Computed values

Q: What does DFT (r2SCAN) give for PuNF (space group P4/nmm)?
A: The volume is 14.2 Å³/atom.

Q: What does r2SCAN+U+rVV10 give for the cobalt manganese oxide Co₂MnO₆ (space group C2/m)?
A: The volume is 10.1 Å³/atom.

Task: estimate the r2SCAN+rVV10 result for the barium silver silicide Ba₂AgSi (space group R3m).
Answer: volume 39.5 Å³/atom

Q: What does r2SCAN+rVV10 give for (O2)RhF5 (space group C2/m)?
A: The volume is 13.4 Å³/atom.